Calculated properties

Mo2WS6, free-standing 2D crystal, under an in-plane biaxial strain of +2.4% | HSE06 | E_vac − E_VBM 6.2 eV
Bi2SeTe2, free-standing 2D crystal | PBE | E_vac − E_VBM 5.5 eV
Bi3Sb3SeS2Te6, free-standing 2D crystal, under an in-plane biaxial strain of +0.8% | LDA (remark: doubtful) | E_vac − E_VBM 5.2 eV
CdPSe3, free-standing 2D crystal, under an in-plane biaxial strain of +2% | PBEsol | E_vac − E_VBM 5.7 eV
BiSbTe3, free-standing 2D crystal, uniaxial strain εyy = +0.75%, y in-plane and ⊥ shortest lattice vector | TPSS | E_vac − E_VBM 5.2 eV
GeTe, free-standing 2D crystal | HSE06@PBE | E_vac − E_VBM 4.1 eV
Si3C5, sheet, -1.6% biaxial strain in its plane | r2SCAN (remark: doubtful) | E_vac − E_VBM 4.9 eV
PtSnSe4, free-standing 2D crystal | HSE06@PBE | E_vac − E_VBM 5.9 eV
BiSbSeTe2, free-standing 2D crystal, under an in-plane biaxial strain of -1% | PBE | E_vac − E_VBM 5.2 eV
TiSSe, sheet, on the lattice of MoSSe | r2SCAN | E_vac − E_VBM 5.8 eV
GeSb2SeTe3, free-standing 2D crystal | r2SCAN+rVV10 (remark: doubtful) | E_vac − E_VBM 6.0 eV
MgO, sheet | PBEsol | E_vac − E_VBM 5.0 eV
Bi2Se2Te, sheet, -0.8% biaxial strain in its plane | LDA | E_vac − E_VBM 6.0 eV
PbO, sheet | PBEsol (remark: doubtful: two programs disagree under PBEsol) | E_vac − E_VBM 4.9 eV
MoW2S6, free-standing 2D crystal, uniaxial strain of +4.8% parallel to the shortest primitive vector | PBE+rVV10L | E_vac − E_VBM 5.8 eV
TiHf3Se8, free-standing 2D crystal, uniaxial strain εyy = -0.5%, y in-plane and ⊥ shortest lattice vector | PBEsol | E_vac − E_VBM 5.4 eV